Mg2Y3Ag [P4/mmm], (110) surface, 10.4 Å film
functional: hybrid DFT (HSE06)
remark: doubtful: it includes the strain energy of another functional's geometry
E_surf: 1.04 J m⁻²

SrMoO4 (strontium molybdate) [Cmcm], (100) facet, 7.6 Å film
functional: SevenNet-l3i5 (machine-learned potential)
E_surf: 0.20 J m⁻²

Ta5Mo4Ni [P4/mmm], (110) facet, 9.0 Å film
functional: BEEF-vdW
remark: doubtful: it includes the strain energy of another functional's geometry
E_surf: 2.67 J m⁻²

NbRu6Al5 [Immm], (001) facet, 6.4 Å film
functional: MACE-MPA-0 (machine-learned potential)
E_surf: 2.20 J m⁻²

Y2PdAg [P4/mmm], (110) facet, 19.8 Å film
functional: PET-MAD-S 1.6 (machine-learned potential)
E_surf: 1.06 J m⁻²

Ca3PdGa3Ge2 [P-62m], (10-10) facet, 6.0 Å film
functional: MACE-MPA-0 (machine-learned potential)
E_surf: 0.82 J m⁻²

Ti3Mo3Ge2Si [P-62m], (10-10) facet, 6.0 Å film
functional: DFT (r2SCAN)
E_surf: 2.21 J m⁻²

SrPd2Sb [Pnma], (001) facet, 9.5 Å film
functional: DFT (r2SCAN)
E_surf: 0.98 J m⁻²

VCoNi2Si5 [Imm2], (100) facet, 5.7 Å film
functional: DFT (PBEsol)
E_surf: 1.96 J m⁻²

Mg3In2Ga [Cmmm], (010) surface, 6.8 Å film
functional: HSEsol
remark: doubtful: it includes the strain energy of another functional's geometry
E_surf: 0.77 J m⁻²

Zr5Fe4Rh [P4/mmm], (101) facet, 6.2 Å film
functional: hybrid DFT (HSE06)
remark: doubtful: it includes the strain energy of another functional's geometry
E_surf: 1.85 J m⁻²

Ca2AuGa [P4/mmm], (110) facet, 7.6 Å film
functional: mBEEF
remark: doubtful: it includes the strain energy of another functional's geometry
E_surf: 0.71 J m⁻²

BaCuCoF6 [C2], (100) facet, 11.2 Å film
functional: DFT (PBEsol)
E_surf: 0.36 J m⁻²

In3GaP2Sb2 [R3m], (11-20) facet, 4.3 Å film
functional: DFT (r2SCAN)
E_surf: 0.44 J m⁻²

Sc4GaC2Sb [P-6m2], (11-20) facet, 5.0 Å film
functional: hybrid DFT (HSE06)
remark: doubtful: it includes the strain energy of another functional's geometry
E_surf: 1.58 J m⁻²

IrB [P-6m2], (11-20) surface, 4.5 Å film
functional: DFT (PBEsol)
E_surf: 2.64 J m⁻²

HgTl [Pm-3m], (110) facet, 10.6 Å film
functional: LDA (VWN)
remark: doubtful: it includes the strain energy of another functional's geometry
E_surf: 0.39 J m⁻²

ferberite (iron tungstate) [P2/c], (001) facet, 7.4 Å film
functional: hybrid DFT (HSE06)
remark: doubtful: it includes the strain energy of another functional's geometry
E_surf: 0.88 J m⁻²

Ti4In2C [I41/amd], (001) facet, 6.4 Å film
functional: r²SCAN+rVV10
E_surf: 1.36 J m⁻²

ZrNb3CN3 [P3m1], (11-20) surface, 7.6 Å film
functional: DFT (r2SCAN)
E_surf: 2.81 J m⁻²

double perovskite Ba2CdTeO6, (110) facet, 11.8 Å film
functional: HISS+SOC
remark: doubtful: it includes the strain energy of another functional's geometry
E_surf: 1.11 J m⁻²

TaMo [I4/mmm], (110) facet, 4.8 Å film
functional: hybrid DFT (HSE06)
remark: doubtful: it includes the strain energy of another functional's geometry
E_surf: 3.38 J m⁻²

SrZrPdTe3 [P21/m], (010) facet, 8.2 Å film
functional: DFT (r2SCAN)
E_surf: 0.58 J m⁻²

Ni7Al [I4/mmm], (100) facet, 7.0 Å film
functional: EAM (force field)
E_surf: 2.05 J m⁻²